crystal	space group	system	method	remark	result
amorphous ternary oxide containing gallium and zinc in a mole ratio of 5 to 1	-	metal atom (of those within 4 Å) whose 1s level changes most at an O vacancy (charge +2)	HSE06 on r²SCAN geometries	such values missed their lab check; a learned potential made the glass; some sites include a lasting rearrangement of the glass	mean absolute ⁷¹Ga NQCC (C_Q) across 7 sites where that atom is Ga 33.2 MHz; ⁷¹Ga QCC magnitude (C_Q), min. of 7 sites where the metal is Ga 21.5 MHz; upper end of the range of unsigned ⁷¹Ga quadrupole couplings C_Q at 7 such gallium sites 61.6 MHz; ⁷¹Ga NMR C_Q magnitude spread (1σ, 7 sites where that atom is Ga) 14.4 MHz
amorphous In-Ga oxide (In:Ga = 3:1)	-	O atom (bonded to 3 In and 1 Ga at 1.84 to 2.28 Å), defect-free, quenched sample 3	HSE06 on r²SCAN geometries	such values missed their lab check; a learned potential made the glass	¹⁷O quadrupolar coupling constant C_Q -3.07 MHz
CH3C(CH)CH3 adsorbed on the Al/Co-terminated CoAl(110) surface	-	-	rev-vdW-DF2	-	net Bader charge of the adsorbate -0.79 e; ΔΦ upon adsorption (1 adsorbate per 0.91 nm²) -0.57 eV; highest harmonic vibrational frequency of the adsorbate 2998 1/cm
Mo(110)-supported Mo3 cluster	-	lowest-energy structure found, unreacted with the surface	RPBE	the same calculation in r2SCAN+rVV10 missed its lab check	E_b/n relative to isolated adatoms (positive = attractive) 0.24 eV; ΔE for detaching one adatom to infinite separation on the surface 0.37 eV; energy per atom relative to the bulk metal 0.70 eV; mean adsorption energy per atom relative to free atoms (positive = exothermic) 4.95 eV
free-standing (-111) slab of monoclinic (P21/c) HfO2 with 5 cation layers	-	1 O replaced by 2 F apiece on each surface per 44 Å² cell	r²SCAN+rVV10	not checked against measurements	tensile (+) or compressive (−) surface stress along the cell's 6.69 Å axis 3.08 N/m; surface stress perpendicular to the 6.69 Å cell edge (tensile positive) 3.47 N/m; shear surface stress along the 6.69 Å cell edge (absolute value) 0.42 N/m
In-Ga-Zn oxide (amorphous, 5:1:3 metal atomic ratio)	-	O atom (bonded to 3 In and 1 Zn; 2.75 Å from the defect) (the higher in coupling of 2 such) at an O vacancy holding one H (charge -1; as H on metal; the missing O was bonded to 2 In, 1 Ga and 1 Zn; nearest metals In at 1.8 Å, In at 1.9 Å, In at 2.7 Å, In at 3.3 Å and Ga at 3.6 Å)	HSE06 on r²SCAN geometries	such values missed their lab check; a learned potential made the glass; it may ionize in a larger cell; metals trap two of the electrons, and in HSE06 such forms are almost never as stable as charge +1	¹⁷O quadrupolar coupling constant C_Q 1.69 MHz
alpha-Al2O3	R-3c	N at an interstitial site (N_i), charge +1, spin 1, about C1 symmetry, nucleus: Al with 6 O at 1.79 to 1.99 Å, 2.4 Å from the atom with the most spin	PBEsol on HSE06 geometries	a lower, rearranged state exists; the ground state is unsure; the isotropic part lacks core polarization	isotropic ²⁷Al HFCC 15.2 MHz; b(²⁷Al) = (A_∥ − A_iso)/2 2.22 MHz
hydroxylated monoclinic ZrO2(-111), with 4.5 bridging OH per nm²	-	reaction O-H* + InMe3 → O-InMe2* + CH4 (first ligand exchange), 1.33 nm² supercell	HSE06-D3(BJ)//r²SCAN+rVV10	not checked against measurements; includes a rearrangement of the surface	adsorption energy prior to reaction (negative values indicate binding) -1.52 eV